With r²SCAN, we obtain for Rb2PbZnF6 (space group Fm-3m) (on the lattice of Rb2CdZnF6) a nearest-neighbor distance averaged over all atoms of 2.204 Å and an average Pb-site bond length (6 nearest neighbors) of 2.306 Å. Calculations on ordered Hg0.25Cd0.75Se0.5Te0.5 (space group No. 38) (on the lattice of PbCd3Se2Te2) with r²SCAN yield a nearest-neighbor distance averaged over all atoms of 2.732 Å and an average Hg-site bond length (4 nearest neighbors) of 2.818 Å. With r²SCAN, we obtain for HfTiO4 (space group P2/c) (on the lattice of HfZrO4) a nearest-neighbor distance averaged over all atoms of 2.025 Å and an average Ti-site bond length (6 nearest neighbors) of 2.045 Å. With r²SCAN, we obtain for Al3N2P (space group No. 156) (+3% shear strain between [0001] and [11-20]) a nearest-neighbor distance averaged over all atoms of 1.963 Å, a shortest bond length from N to its first coordination sphere of 1.887 Å and a distance from nitrogen to the furthest atom in its first coordination sphere of 1.998 Å. Calculations on Si2Y (space group No. 191) (+1.6% uniaxial strain along [0001], other dimensions held) with r²SCAN yield a nearest-neighbor distance averaged over all atoms of 2.606 Å, a shortest bond length from Si to its first coordination sphere of 2.356 Å and a distance from silicon to the furthest atom in its first coordination sphere of 2.356 Å. With r²SCAN, we obtain for MnPt8 (space group No. 139) (+6.75% shear strain between [100] and [001]) a nearest-neighbor distance averaged over all atoms of 2.692 Å, a shortest bond length from Pt to its first coordination sphere of 2.684 Å and a distance from platinum to the furthest atom in its first coordination sphere of 2.900 Å. With HSE06, we obtain for GaNaO4Pb (space group No. 82) (on the lattice of NaGaGeO4) a nearest-neighbor distance averaged over all atoms of 1.900 Å and an average Pb-site bond length (4 nearest neighbors) of 2.025 Å. Calculations on Au3InSb2 (space group No. 139) (+1.8% shear strain between [100] and [001]) with r²SCAN yield a nearest-neighbor distance averaged over all atoms of 2.782 Å, a shortest bond length from Au to its first coordination sphere of 2.741 Å and a distance from gold to the furthest atom in its first coordination sphere of 3.014 Å. Calculations on CaKSb (space group No. 194) (on the lattice of KSrSb) with r²SCAN yield a nearest-neighbor distance averaged over all atoms of 3.447 Å and an average Ca-site bond length (11 nearest neighbors) of 3.657 Å. With r²SCAN, we obtain for BaCaNi (space group No. 11) (+2% uniaxial strain along [100], other dimensions held) a nearest-neighbor distance averaged over all atoms of 2.809 Å, a shortest bond length from Ni to its first coordination sphere of 2.418 Å and a distance from nickel to the furthest atom in its first coordination sphere of 2.418 Å. Calculations on SnPtGe (space group F-43m) (on the lattice of SnCoGe) with r²SCAN yield a nearest-neighbor distance averaged over all atoms of 2.551 Å and an average Pt-site bond length (8 nearest neighbors) of 2.551 Å. With r²SCAN, we obtain for InIr2Sc (space group No. 225) (on the lattice of ScNi2In) a nearest-neighbor distance averaged over all atoms of 2.694 Å and an average Ir-site bond length (8 nearest neighbors) of 2.694 Å.